When ScCu6Al6 in Immm is calculated with PET-OMAD-S (machine-learned potential), the Hill shear modulus is 64.87 GPa, the Young's modulus (Voigt–Reuss–Hill average) is 163.1 GPa, the Poisson's ratio (Hill) is 0.257, the polycrystalline longitudinal sound velocity is 6.024 km/s, the shear sound speed (polycrystalline) is 3.444 km/s and the Debye characteristic temperature from elastic data is 475.7 K. We ran SevenNet-l3i5 (machine-learned potential) on CoRuAl in F-43m and found that its Hill shear modulus is 23.50 GPa, its Young's modulus (Voigt–Reuss–Hill average) is 67.47 GPa, its elastic tensor component C11 is 210.0 GPa, its elastic tensor component C12 is 156.9 GPa, its elastic tensor component C44 is 21.65 GPa and its Poisson's ratio (Hill) is 0.436.